First-principles data

PtNiSi (No. 119) by PBEsol -> lattice constant a 3.893 Å, lattice constant c 5.436 Å, density 11.37 g/cm³, mean distance to the nearest neighbour 2.374 Å, shortest distance between two atoms 2.374 Å
Al4Zr2C5 (No. 166), neutral Al_Zr center, 44-atom cell by PBEsol -> mean outward shift of the defect site's first shell of neighbours -0.023 Å, largest shift of a host atom 0.066 Å
niobium(II) sulfide (11-20) (No. 187), 4.9 Å film by MS2 (remark: doubtful: it includes the strain energy of another functional's geometry) -> surface energy 1.07 J/m2
W2SSeTe2 (No. 156) by rVV10 -> computed widest gap near the Fermi level 0.400 eV, computed gap between filled and empty levels 0.400 eV
KNaGeF6 (110) (No. 216), 8.8 Å film by revPBE+D3(BJ) (remark: doubtful: it includes the strain energy of another functional's geometry) -> surface energy 0.45 J/m2
Ge5SiN8 (No. 6), neutral V_Ge center (site 3 of 5), 28-atom cell by r²SCAN (remark: doubtful) -> largest spin moment on one atom 0.635 μB
tetragonal ZrOS (P4/nmm), (100) surface, 3.6 Å film by LDA -> ionization energy 6.71 eV
WTiC2 (11-20) (No. 187), 7.2 Å film by PBEsol -> work function 4.32 eV